DFT results

Hafnium replacing scandium in orthorhombic Sc2CrSbO8 (Cmmm, No. 65) (1-in-8 replacement) was studied in PBEsol, where its calculated gap between filled and empty levels equals 0.000 eV.
Tin replacing bismuth in monoclinic BiTeO3I (P21/c, No. 14) (1-in-4 replacement) was studied in ωB97X, where its calculated gap between filled and empty levels equals 5.312 eV, its net spin moment of the cell equals 1 μB and its largest spin moment on one atom equals 0.388 μB.
Gallium replacing aluminum (next to 3 C) in rhombohedral Al6C3N2 (R-3m, No. 166) (1-in-24 replacement) was studied in optPBE-vdW, where its calculated gap between filled and empty levels equals 0.020 eV.
A neutral antimony monovacancy (site 4 of 5) in monoclinic Ga4AlSb5 (Cm, No. 8) (30-atom simulation cell) was studied in WC, where its calculated gap between filled and empty levels equals 0.000 eV.